{"compound": "MgPbSn4Se6", "space_group": "P2/m", "system": "neutral Se vacancy (site 2 of 4), 24-atom cell", "method": "r²SCANh", "computed largest spacing between adjacent energy levels near the Fermi level [eV]": 0.650, "computed E_gap (HOMO-LUMO) [eV]": 0.650}
{"compound": "ScCoTiSi2", "space_group": "C2/m", "system": "neutral Sc-on-Ti antisite, 30-atom cell, from the pure elements", "method": "vdW-DF3-opt2", "remark": "doubtful: it includes the strain energy of another functional's geometry", "E_form [eV]": -0.18}
{"compound": "(11-20) BaGaSnH surface", "space_group": "P3m1", "system": "6.8 Å film", "method": "r²SCAN", "remark": "doubtful: the cells may differ in a second way, such as a distortion that only some of them made, so their differences needn't come from the stated change", "surface energy γ [J/m²]": 0.72}
{"compound": "Re2SSe2Te", "space_group": "P-1", "system": "two-dimensional (2D) nanosheet, 2 layers", "method": "vdW-DF3-opt2", "electron affinity (EA) [eV]": 4.20}
{"compound": "Y2GeCl2", "space_group": "R-3m", "system": "neutral Cl-on-Ge antisite, 35-atom cell, from the pure elements", "method": "rVV10", "E_form [eV]": -1.50}
{"compound": "CrAl5", "space_group": "C2/c", "system": "lead incorporated on the aluminum sublattice (next to 9 Al and 3 Cr), 1 in 30", "method": "HSE06", "electronic DOS in a window of about ±0.4 eV centered on the Fermi energy [states/eV per atom]": 0.408, "spin polarisation in the vicinity of the Fermi level [%]": 1.23, "net spin magnetic moment per cell [μB]": 13.72, "largest atomic spin magnetic moment [μB]": 3.037}
{"compound": "BaAu6Si8", "space_group": "R-3", "system": "germanium incorporated on the silicon sublattice (6-fold site), 1 in 16", "method": "MS-B86bl", "remark": "doubtful: it includes the strain energy of another functional's geometry", "substitution energy [eV]": 0.13}
{"compound": "Pd6Au5In", "space_group": "Immm", "method": "PBEsol", "atomic volume [Å³ per atom]": 15.9}
{"compound": "Mg3CdHf4Bi4", "space_group": "Amm2", "method": "PBEsol", "E_f [eV per atom]": -0.22}
{"compound": "Sc4MoWO12", "space_group": "Amm2", "method": "HSE06", "computed E_g [eV]": 4.67}
{"compound": "Sc3HfC2Sb2", "space_group": "P3m1", "system": "lutetium incorporated on the scandium sublattice (site 2 of 3), 1 in 12", "method": "HSE06", "electronic DOS in a window of about ±0.4 eV centered on the Fermi energy [states/eV per atom]": 0.377}
{"compound": "In6Al2P5Sb3", "space_group": "Pm", "system": "neutral In vacancy (site 6 of 6), 32-atom cell", "method": "r²SCAN+D3(BJ)-ATM", "remark": "doubtful: the moment doesn't fit the electron count, so bands are partly filled on this k-mesh", "net spin magnetic moment per cell [μB]": 1.222, "largest atomic spin magnetic moment [μB]": 0.309}
{"compound": "(111) Sr2RuH6 surface", "space_group": "Fm-3m", "system": "13.0 Å film", "method": "HSE06", "surface energy γ [J/m²]": 0.49}
{"compound": "YNiSi", "space_group": "I4_1md", "system": "neutral yttrium monovacancy, 30-atom cell", "method": "HISS", "electronic DOS in a window of about ±0.4 eV centered on the Fermi energy [states/eV per atom]": 0.480}
{"compound": "SrAu4Sb", "space_group": "F-43m", "system": "neutral Au-on-Sb antisite, 24-atom cell", "method": "HSE06", "electronic DOS in a window of about ±0.4 eV centered on the Fermi energy [states/eV per atom]": 0.169}
{"compound": "Hf2Si", "space_group": "I4/mcm", "method": "SG4", "electronic DOS in a window of about ±0.4 eV centered on the Fermi energy [states/eV per atom]": 0.460}
{"compound": "NbIr2Cu", "system": "film with its surfaces parallel to the (100) planes, about 8 Å thick ({110} on the underlying tetragonal axes)", "method": "WC", "electronic DOS in a window of about ±0.2 eV centered on the Fermi energy [states/eV per atom]": 0.876}
{"compound": "La12Y3In", "space_group": "P4/mmm", "system": "neutral lanthanum monovacancy (site 1 of 5), 32-atom cell, from the pure elements", "method": "HSE06", "remark": "doubtful: it includes the strain energy of another functional's geometry", "E_form [eV]": 1.12}
{"compound": "Mg2MnCl6", "system": "oxygen incorporated on the chlorine sublattice (next to 1 Mg and 2 Mn) in a sheet, 1 in 18", "method": "r²SCAN", "lattice parameter a [Å]": 3.596, "length of lattice vector b [Å]": 18.72, "thickness between the outermost atoms [Å]": 3.023, "⟨d_NN⟩ (dopant site, 3-fold coordination) [Å]": 1.952, "relative change in area per atom [%]": -3.067}
{"compound": "Zn4SnGeO8", "space_group": "C2/m", "system": "neutral Zn vacancy (6-fold site), 28-atom cell", "method": "TPSSh", "computed largest spacing between adjacent energy levels near the Fermi level [eV]": 1.175, "computed E_gap (HOMO-LUMO) [eV]": 0.000, "net spin magnetic moment per cell [μB]": 2, "largest atomic spin magnetic moment [μB]": 0.429}
{"compound": "Ga2SbAs", "space_group": "Cm", "method": "SCAN+rVV10", "remark": "doubtful: it includes the strain energy of another functional's geometry", "energy of mixing ΔE_mix (reference states: GaAs and GaSb, both in space group P63mc) [meV per atom]": 33.96}
{"compound": "ordered Si0.25Ge0.75S", "space_group": "C2", "method": "r²SCAN+D3(BJ)", "hole effective mass (harmonic mean over directions) [m0]": 0.280}
{"compound": "Sc5Ir4Ga", "space_group": "P4/mmm", "system": "neutral scandium-on-iridium antisite defect (site 1 of 2), 40-atom cell", "method": "PBEsol", "remark": "doubtful", "net spin magnetic moment per cell [μB]": 0.096}
{"compound": "Hf2CSn", "space_group": "R-3m", "system": "zirconium incorporated on the hafnium sublattice, 1 in 14", "method": "MS1", "electronic DOS in a window of about ±0.4 eV centered on the Fermi energy [states/eV per atom]": 0.445}
{"compound": "UFe2P2", "space_group": "P4/nmm", "system": "manganese incorporated on the iron sublattice (4-fold site), 25% Mn", "method": "AM05", "net spin magnetic moment per cell [μB]": 0.000, "largest atomic spin magnetic moment [μB]": 0.000}
{"compound": "ordered Ta7W0.5Mo0.5", "space_group": "P4/mmm", "system": "neutral tantalum monovacancy (site 4 of 5), 32-atom cell, from the pure elements", "method": "PBEsol", "E_form [eV]": 3.29}
{"compound": "(110) CrN surface", "space_group": "I4/m", "system": "15.9 Å film", "method": "SOGGA", "computed E_g [eV]": 0.00}
{"compound": "A15 Mo3Al", "space_group": "Pm-3n", "system": "bismuth incorporated on the molybdenum sublattice, 16.7% Bi", "method": "LDA", "electronic DOS in a window of about ±0.4 eV centered on the Fermi energy [states/eV per atom]": 0.733}
{"compound": "NbPt2", "space_group": "Immm", "system": "silver incorporated on the niobium sublattice, 1 in 9", "method": "r²SCAN", "substitution energy [eV]": 2.80}
{"compound": "Ba2Bi2O7", "space_group": "Imma", "system": "arsenic incorporated on the bismuth sublattice (site 1 of 2), 1 in 8", "method": "HSE06", "substitution energy [eV]": -0.87}
{"compound": "MgZn2WN4", "space_group": "I-42m", "method": "PBEsol", "remark": "without LO-TO splitting", "top zone-centre optical mode [cm^-1]": 885}
{"compound": "KNa2ScI6", "space_group": "R3", "system": "neutral I vacancy (site 1 of 2), 30-atom cell", "method": "r²SCAN", "mean radial shift ⟨Δr⟩ of the defect's first neighbours (negative if inward) [Å]": 0.696, "greatest distance moved by any host atom [Å]": 2.663}